When Os diffusion via vacancies in orthorhombic zirconium disilicide in Cmcm, #63 (replacing Zr, paired with a vacancy on the Zr sublattice, axis lengths c < a < b) is calculated with DFT (r2SCAN), the Bader charge of Os (at the transition state) is -2.40 e, the magnetic moment of Os (at the transition state) is 0 μB, the relaxation volume (at the transition state) is 14.2 Å³, the shortest Os-Si distance (at the transition state) is 2.30 Å and the shortest Os-Zr distance (at the transition state) is 2.68 Å.

We ran DFT (r2SCAN) on Os interstitial migration in cubic niobium carbide in Fm-3m, #225 and found that its Bader charge of Os (at the transition state) is -0.01 e, its magnetic moment of Os (at the transition state) is 0 μB, its relaxation volume (at the transition state) is 24.4 Å³, its shortest Os-C distance (at the transition state) is 1.93 Å and its shortest Os-Nb distance (at the transition state) is 2.16 Å.